Simulation summary

Formula, Space group, System, Theory, Result
(110)-oriented Ti8C2N3 surface, C2/m, "terminated by 2 Ti, with CN beneath", r2SCAN meta-GGA, change in distance of the outermost Ti atoms from the slab midplane on relaxation -0.17 angstrom
(112)-oriented lead diselenide surface, I4/mcm, "terminated by a half layer of Pb2Se2, with Se beneath", r²SCAN+rVV10, change in distance of the outermost Se atoms from the slab midplane on relaxation -0.10 angstrom; change in distance of the outermost Pb atoms from the slab midplane on relaxation -0.29 angstrom